DFT results

hydroxylated w-ZnO(0001) with a bridging OH coverage of 5.6 nm⁻², surface Zn atom (bonded to 3 O, and to N of the adsorbate; 1.1 Å below the adsorbate-free surface's top heavy atom; one of 2 alike) beside the adsorbed product of the step O-H* + ZrCp(NMe2)3 → O-Zr(C5H5)(NMe2)2* + HNMe2, at a coverage of 0.92/nm² | HSE06 ΔSCF on r²SCAN+rVV10 geometries (remark: its lab check passed, but had no case like this; the slab has an unscreened polarization field; the slab's own field lowers the top's lines by roughly 0.2 eV against the substrate's; the product may have lower forms) | ΔBE(Zn 2p3/2) vs. the substrate peak: 0.07 eV